DFT results

We ran r2SCAN+rVV10 on PbF2 (space group P-3m1) and found that its heat of formation is -2.41 eV per atom. In the lab, PbF2 (phase not stated) shows a formation enthalpy of -664 kJ/mol (298 K). When LiMoAlSi (space group F-43m) is calculated with r2SCAN, the heat of formation is 0.03 eV per atom. We ran r2SCAN on VRuAs (space group P-62m) and found that its heat of formation is -0.43 eV per atom. We ran r2SCAN+rVV10 on GePH (space group P3m1) and found that its heat of formation is 0.06 eV per atom. When SrAg (space group Cmcm) is calculated with PBE, the heat of formation is -0.32 eV per atom. When ilmenite AgBiO3 is calculated with r2SCAN+rVV10, the heat of formation is -0.71 eV per atom. We ran PBEsol on Sr2GaSiC6 (space group P-6m2) and found that its heat of formation is -0.25 eV per atom. When TlBaInF6 (space group F-43m) is calculated with HSE06, the heat of formation is -2.84 eV per atom. When PrRh3B2 (space group P6/mmm) is calculated with r2SCAN+rVV10, the heat of formation is -0.71 eV per atom. We ran r2SCAN on ZrNb (space group P4/nmm) and found that its heat of formation is 0.06 eV per atom. When Pb4PdSe4 (space group P-43m) is calculated with r2SCAN+rVV10, the heat of formation is -0.51 eV per atom. When Dy2CoAs2 (space group P63/mmc) is calculated with r2SCAN, the heat of formation is -1.25 eV per atom. When YMgIr4 (space group F-43m) is calculated with r2SCAN, the heat of formation is -0.59 eV per atom. We ran r2SCAN on K2Ti(BO3)2 (space group R-3m) and found that its heat of formation is -2.72 eV per atom. We ran r2SCAN+rVV10 on RbB2F7 (space group C2) and found that its heat of formation is -3.16 eV per atom. When MgAuScS3 (space group P3m1) is calculated with r2SCAN, the heat of formation is -1.47 eV per atom. We ran PBEsol on LaTcB (space group P4/nmm) and found that its heat of formation is -0.22 eV per atom. We ran r2SCAN+rVV10 on Y2PoS (space group R-3m) and found that its heat of formation is -1.77 eV per atom. When Sn2SiSF6 (space group P1) is calculated with r2SCAN+rVV10, the heat of formation is -2.49 eV per atom. We ran r2SCAN on WReC (space group P63mc) and found that its heat of formation is 0.01 eV per atom. We ran r2SCAN on Sb16O21 (space group P-43m) (spin-restricted) and found that its heat of formation is -1.30 eV per atom. When CdSiAs2 (space group P-4m2) is calculated with r2SCAN+rVV10, the heat of formation is -0.09 eV per atom. Measurements on CdSiAs2 (I-42d) find a formation enthalpy of -74.5 kJ/mol. When BaB2O4 (space group R3c) is calculated with r2SCAN, the heat of formation is -2.89 eV per atom. We ran r2SCAN on Ra3Ho4O9 (space group R32) and found that its heat of formation is -3.46 eV per atom.